crystal, space group, functional, Néel point [K], MFA critical temperature T_c [K], T_CW [K], spin-wave bandwidth [meV], highest magnon speed [km/s], smallest spin wave velocity [km/s]
Y2BiRuO8, Cmmm, r2SCAN, 18, 23, -17, 13, 7.4, 4.7